Calculated properties

* cubic MgO (#225), complex of Ti incorporated on the Mg sublattice and B incorporated on the Mg sublattice (TiMg–BMg), charge +2, spin 1/2, about C1 symmetry, nucleus: B with 3 O at 1.40 Å and 3 Mg at 2.43 Å, part of the defect, 3.67 Å from the atom with the most spin: HSE06 (remark: in a test radical the isotropic part was over 25% off the all-electron value) isotropic ¹¹B hyperfine coupling constant 0.03 MHz, ¹¹B anisotropic hyperfine constant b (A∥ = a + 2b) 0.50 MHz
* BaTiO₃/BaSnO₃ superlattice (perovskite structure, (111) orientation), 3/1 cation-plane stacking, zero stress, C2 symmetry, pseudocubic a ≤ b ≤ c: r²SCAN+rVV10 (remark: not checked against measurements; functionals disagree on whether it's polar; the cell is polar, so this may be a frozen ferroelectric's response) point-charge polarization with formal ionic charges 10.5 μC/cm2
* NH₃* → NH₂* + H* on Ru(0001) precovered with 2.9 PF₃/nm², lateral cell area: 1.02 nm²: harmonic transition-state theory on rev-vdW-DF2 (remark: this method missed its lab check on clean surfaces' barriers) log10(kf/s⁻¹) at 200 °C 0.7, log10(kf/s⁻¹) at 300 °C 2.8, log10(kf/s⁻¹) at 400 °C 4.2, lg(k_rev/s⁻¹) at 300 °C, site-normalised, unit coverages 2.0
* zinc-blende ZnS (F-43m), interstitial H, charge +1, C3v symmetry, local vibrational mode: the 4th highest of 4 found about its light atoms, mostly of atoms other than the defect's H, in a phonon gap: r2SCAN fraction of the mode's kinetic energy on one S atom 1.34 Å from the defect H atom 0.35, squared amplitude of the normalised mass-weighted eigenvector on a nearby Zn atom (highest value among 3 such atoms) 0.07, fractional contribution of a nearby zinc atom to the kinetic energy of the mode (2nd highest of 3 such contributions) 0.07, fractional contribution of a nearby zinc atom to the kinetic energy of the mode (3rd highest of 3 such contributions) 0.06
* a-Ga-Zn-O (cation ratio Ga:Zn = 1:1), Zn atom (bonded to 5 O; 3.00 Å from the defect) at interstitial H (charge -1; as H on metal; nearest metals Ga at 1.6 Å, Zn at 2.2 Å, Ga at 2.5 Å, Zn at 2.9 Å and Zn at 3.0 Å): HSE06 on r²SCAN geometries (remark: such values missed their lab check; a learned potential made the glass; usually not the lowest form at this charge) ⁶⁷Zn C_Q -17.3 MHz
* oxygen vacancy (V_O) close to the interface between amorphous La₂O₃ and amorphous HfO₂, z = 5.4 Å into a-HfO₂ (z = 0 at interface 1), bonding neighbors: 3 Hf: TASK (remark: one site in one model; a metastable level in HSE06; the carrier is trapped on other atoms nearby; the same calculation in HSE06 missed its lab check) trap energy ET − EV for the -1/-2 transition, with respect to the a-La₂O₃ valence band 3.74 eV
* diamond (C), complex of a Mg substitutional and a Ge substitutional (MgC–GeC), charge +1, spin 1/2, about Cs symmetry, nucleus: C with 4 C at 1.48 to 1.57 Å, 1.48 Å from the atom with the most spin, mean of 2 alike: HSE06 ¹³C isotropic hyperfine parameter a_iso -13.1 MHz, dipolar ¹³C hyperfine coupling constant T (A∥ = a_iso + 2T) 2.73 MHz, integrated spin magnetization in the atom's Voronoi volume 0.009 electrons, net s-electron spin within the atom's projector augmented-wave sphere -0.002 electrons, site-projected net spin of p character (PAW sphere) 0.003 electrons
* hydroxyl-terminated α-Al₂O₃(0001) at a bridging OH coverage of 15.3 nm⁻², C atom (in C4H10AlO4; bonded to H, O and 2 C) of the adsorbed product of the step O-AlMe(OiPr)* + O3 → O-Al(OiPr)(OOOMe)* (earlier: AlMe2(OiPr) monomer binds at O-H and loses Me as CH4), surface coverage 0.73 nm⁻²: HSE06 ΔSCF on r²SCAN+rVV10 geometries (remark: its lab check passed, but had no case like this; the product may have lower forms) BE(C 1s) relative to E_vac of the surface prior to adsorption (single-line experimental calibration) 290.20 eV
* interstitial H at the Σ5 (310)[001] symmetric tilt grain boundary in rock-salt TiN, most energetically favourable interstice, solute density of one atom per 0.57 nm²: r2SCAN (remark: not checked against measurements) solute segregation energy from a bulk interstitial position in TiN (negative for binding) -2.56 eV
* InN (P63mc), wurtzite structure, in tension along [2-1-10], other stresses relaxed: r2SCAN ε_trans along [0001] at ε_axial = +15% -4.4 %, ε_trans along [0001] at ε_axial = +17.5% -5.4 %, ε_trans along [0001] at ε_axial = +18.7% -6.1 %, ε_trans along [0001] at ε_axial = +20% -7.0 %
* wurtzite AlN (P63mc), Sc on Al's site next to a vacancy of N, charge 0, spin 1/2, about Cs symmetry, nucleus: Al with 4 N at 1.87 to 1.90 Å, 5.35 Å from the atom with the most spin, mean of 2 alike: DD-PBE0 on HSE06 geometries (remark: the isotropic part lacks core polarization) isotropic component of the aluminum-27 hyperfine interaction 22.9 MHz, b(²⁷Al) = (A∥ − A_iso)/2 1.61 MHz
* an extra N atom in amorphous Ru70Ta30, in one cell, at the highest saddle of the easiest endless path, with nearby atoms Ru 1.99, Ru 2.07, Ru 2.07, Ta 2.09, Ta 2.09, Ta 2.66 Å away: r2SCAN (remark: a learned potential made the glass) net Bader charge of the nitrogen atom -1.36 e, N partial volume (approx.) 5.2 Å^3, maximum atomic displacement in the host (occurring for Ta) 0.40 Å
* cubic NiAl (#221), vacancy-assisted Cr migration, on the Al sublattice, in a pair with one Al vacancy: r2SCAN (remark: this method missed its lab check) extrinsic diffusion activation energy (fixed vacancy concentration) 2.26 eV
* hexagonal AlN (P63mc) with Te substituting for 2.78% of the N atoms (1.3×10²¹ cm⁻³), neutral dopants repeated periodically, r2SCAN lattice constants of the undoped host, site symmetry m (Cs), SOC neglected: r2SCAN (remark: not checked against measurements; the valence band edge is ill-defined) computed center energy of the second-lowest majority-spin in-gap band relative to Ev 3.70 eV, computed E − EV at the bottom of the second-lowest majority-spin in-gap impurity band 3.53 eV, computed top of the second-lowest in-gap impurity band (majority spin) vs. VBM 3.77 eV, filling of the second-lowest majority-spin impurity band in the gap 100 %, Te projection of the second majority-spin impurity band up from the bottom of the gap 0.0 %, site-projected weight on the neighbors of Te (second in-gap impurity band from the bottom, majority spin) 24 %
* HfZrO₄ (#7), complex of N incorporated on the O sublattice and Ga incorporated on the Hf sublattice (NO–GaHf), polar orthorhombic phase, Hf and Zr in alternate (001) planes, charge -1, spin 1/2, on the O site with 2 Hf and 1 Zr at a mean 2.11 Å, about C1 symmetry, nucleus: Zr with 6 O at 2.02 to 2.31 Å and 1 N at 2.25 Å, 2.25 Å from the atom with the most spin: r²SCAN on HSE06 geometries (remark: this charge is never the stable one) quadrupole interaction constant eQV_zz/h for zirconium-91 23.8 MHz, integrated spin magnetization in the atom's Voronoi volume -0.007 electrons
* amorphous HfO₂ bearing 6.7 OH groups per square nanometer, surface Hf atom (bonded to 6 O, and to Cl of the adsorbate; 3.1 Å below the adsorbate-free surface's top heavy atom) beside the adsorbed product of the step O-H* + TaCl5 → O-TaCl4* + HCl, surface coverage 0.84 nm⁻²: r²SCAN+rVV10 (remark: one small patch, and a learned potential made the glass; the product may have lower forms) minimum Hf–O bond length 2.03 Å, d_max(Hf–O) 2.22 Å, substrate–adsorbate bond distance d(Hf–Cl) 2.81 Å
* elementary step SiH₃SiH₂SiH₂* → SiH₂SiH₂* + SiH₃* on CoSi₂(110) with mixed Co/Si termination: harmonic transition-state theory on optB88-vdW//rev-vdW-DF2 (remark: the same calculation in rev-vdW-DF2 missed its lab check on barriers; the barrier may be far too high, as the path may not begin at the reactant's lowest pose; no saddle, as the path falls straight to the products) lg(k_rev/s⁻¹) at 300 °C, site-normalised, unit coverages 1.4
* gaseous CdMe2, name: dimethylcadmium: binary-encounter-Bethe (BEB) theory on G0W0 levels//ωB97X-D3(BJ) (remark: not checked against measurements) Maxwellian EII rate coefficient at kT_e = 2 eV 3.5e-16 m³/s, Maxwellian EII rate coefficient at kT_e = 3 eV 2.6e-15 m³/s, Maxwellian EII rate coefficient at kT_e = 5 eV 1.6e-14 m³/s, Maxwellian EII rate coefficient at kT_e = 10 eV 8.2e-14 m³/s
* HfSiO4 (I41/amd), La on Hf's site, net spin 1 μB at charge 0 and 0 μB at charge -1: r2SCAN (remark: less sure for a partly filled level; from an extrapolated curve; such values missed their lab check) Franck–Condon shift dFC in charge state 0, from the geometry of charge state -1 0.35 eV, mean number of phonons emitted (Huang–Rhys factor) on relaxing in charge state 0 from the charge -1 geometry 4.5
* amorphous InGaZnO_x (In/Ga/Zn molar ratio 1/4/1), O atom (bonded to 2 In and 2 Ga; 3.91 Å from the defect) at interstitial H (charge +1; as a hydroxyl; nearest metals Ga at 2.3 Å, Ga at 2.4 Å, Ga at 2.7 Å, Ga at 3.0 Å and Ga at 3.0 Å): HSE06 on r²SCAN geometries (remark: such values missed their lab check; a learned potential made the glass) ¹⁷O C_Q 4.16 MHz
* one added water molecule (whole or as two hydroxyls) in amorphous InGaZnO4 of low density (5.53 g/cm³), Fermi level at the conduction band minimum, against water vapour: r2SCAN (remark: a learned potential made the glass; not checked against measurements, and a related check on crystals missed; without dispersion) standard deviation over sites beside voids of the formation energy, charge 0, as two hydroxyls 0.31 eV
* glassy SiO_x at x = 1.75 (Si₄₀O₇₀ structural model), one NH3 molecule, at one cell's bottleneck, in a ring of 7 Si and 6 O atoms, centred 2.39 Å from the nearest atom of the undisturbed glass, closest contact H to O 2.02 Å: r²SCAN+rVV10 (remark: the glass is a bond-switching model) length of the activated jump 4.7 Å, max. net displacement of a matrix atom in the diffusion jump 0.3 Å, single-jump Ea from the less stable side (coarser settings) 0.65 eV, ΔE‡ for that one hop from the deeper to the shallower site (coarser settings) 1.00 eV
* cubic VC (#225), [111] tensile deformation with full transverse and shear relaxation: r2SCAN (remark: not checked against measurements; run without spin, though a magnetic state lies lower at the highest stress; approximate; only a few wavevectors were tested) ideal strength (true stress, limited by phonon instability) 44.4 GPa, critical engineering tensile strain εc for the first lattice instability 9.6 %
* single Cu adatom on Al(111) with 0.25 ML Mg substituted into the top layer: transition-state theory on r²SCAN+rVV10 (remark: not checked against measurements; the added element's arrangement is assumed; the prefactor is assumed, and may be tenfold off) rate per path of the adatom exchange mechanism with a surface-layer atom at 25 °C 8.9e+06 s⁻¹, rate per path of the adatom exchange mechanism with a surface-layer atom at 100 °C 1.2e+08 s⁻¹, rate per path of the adatom exchange mechanism with a surface-layer atom at 250 °C 2.3e+09 s⁻¹, rate per path of the adatom exchange mechanism with a surface-layer atom at 400 °C 1.2e+10 s⁻¹
* one Cl atom on free-standing monolayer h-BN with a single N vacancy, the relaxed defect's two sides differ, and one is called the upper: transition-state theory on HSE06-D3(BJ) on r²SCAN+rVV10 geometries (remark: not checked against measurements; the atom probably desorbs more easily than it passes; assumes that the spin changes freely; rough, by a factor of ten or more; no tunnelling) log10 of the escape rate through the sheet in s⁻¹ from where it lands coming from above, T = 25 °C -77.9, log10 of the escape rate through the sheet in s⁻¹ from where it lands coming from above, T = 400 °C -27.8
* reactant complex (RC) for the abstraction Pt(CH₃)₂(CO)₂(g) + NH₂(g) → Pt(CH₂)(CH₃)(CO)₂(g) + NH₃(g), S = 1/2: PBE0-D3(BJ)//ωB97X-D3(BJ) (remark: not checked against measurements) enthalpy change from the free reactants at 298 K 0.0 kJ mol⁻¹
* Zr_Ga-doped α-Ga₂O₃ (R-3c) at 6.25% Ga-site occupancy (2.6×10^21 cm^-3), non-SOC calculation, ordered array of neutral impurities, host at its undoped r2SCAN lattice constants: LAK on r²SCAN geometries (remark: not checked against measurements; dopant states pin the Fermi level, so the carrier count is an estimate) average position of the lowest Zr d state in the conduction band above E_VBM 5.79 eV, bottom of the lowest Zr d level in the conduction band, above the valence band edge 5.69 eV, upper edge of the lowest Zr d resonance inside the conduction band, referenced to the VBM 5.83 eV, lowest CB Zr d level occupation 4 %, Zr site-projected fraction of the lowest Zr d-like CB state 65 %
* α-cristobalite SiO₂ (101) with silanol number αOH = 4.9 nm⁻² (single silanols), N atom (in C10H26MoN3O; bonded to 2 C and Mo) of the adsorbed product of the step O-Mo(NtBu)2(NMe2)* + H2O → O-Mo(NtBu)(NHtBu)(NMe2)(OH)* (earlier: Mo(NtBu)2(NMe2)2 binds at O-H and loses NMe2 as HNMe2), surface coverage 0.61 nm⁻²: PBEsol ΔSCF on r²SCAN+rVV10 geometries (remark: its lab check passed, but had no case like this; the product may have lower forms) BE(N 1s) relative to E_vac of the surface prior to adsorption (single-line experimental calibration) 404.35 eV
* Nb₂O₅ (amorphous), reaction Nb-O + H2S → Nb-SH + H-O of one molecule with one Nb-O bond, product of attack on a representative 1.94 Å Nb–O bond, attacked Nb initially coordinated by 7 O, leaving O by 2 Nb at 166° to that bond: r²SCAN+rVV10 (remark: a learned potential made the glass; other bonds change too; the attacked bond doesn't fully break) partial charge of the attacked niobium from Bader analysis 2.75 e, atoms-in-molecules (AIM) net charge of the leaving oxygen -1.26 e, net Bader charge on the reacting molecule's S -0.32 e, atoms-in-molecules (AIM) net charge of the transferred hydrogen 0.65 e
* Si-I, complex of an Au substitutional and an Al substitutional (AuSi–AlSi), charge 0, spin 1, about C3v symmetry, nucleus: Si with 4 Si at 2.34 to 2.36 Å, 3.91 Å from the atom with the most spin, mean of 6 alike: PBEsol on HSE06 geometries (remark: the ground state is unsure; the isotropic part lacks core polarization) isotropic ²⁹Si hyperfine parameter A_iso -3.53 MHz, b(²⁹Si) (A∥ = a + 2b) -1.72 MHz
* GeSe (amorphous), reaction Ge-Se + HCl → Ge-Cl + H-Se of one molecule with one Ge-Se bond, mean from a sample of 3 typical bonds: r²SCAN+rVV10 (remark: this method missed its lab check on reaction energies; a learned potential made the glass; many such bonds gave no path; at some sites the attacked bond doesn't fully break) reaction energy ΔE referenced to the isolated molecule and the bare glass, negative if favorable 0.82 eV
* In vacancy near the heterointerface of In₀.₅Ga₀.₅As grown pseudomorphically on InP(001), 6.7-Å depth into InP relative to interface 1, bonded to 4 P atoms: HSE06 (remark: one site in one model) net spin magnetic moment in charge state -2 1 μB, shortest P–P internuclear distance across the vacancy with defect charge q = -2 3.67 Å, highest Hirshfeld atomic spin density, on P, q = -2 0.65 μB